Calculated properties

| formula | system | method | remark | ¹⁷O C_Q [MHz] |
|---|---|---|---|---|
| am-InGaZnO₄ | O atom (bonded to 1 In, 1 Ga and 2 Zn at 1.90 to 2.17 Å) (the higher in coupling of 2 such), defect-free, melt-quenched sample 5 | LAK on r2SCAN geometries | such values missed their lab check; a learned potential made the glass | -2.72 |